Task: estimate the r2SCAN+rVV10 result for a film of cubic CrN(100) on monoclinic Ga₂O₃(100).
Answer: W_sep 2.72 J m⁻², minimum interfacial distance 2.02 angstrom and interface dipole -0.00276 eV

Task: estimate the r2SCAN+rVV10 result for a film of cubic ScPt₃(100) on orthorhombic HfSi₂(010).
Answer: W_sep 4.45 J m⁻², minimum interfacial distance 2.33 angstrom and work function difference (ScPt₃ minus HfSi₂) 0.998 eV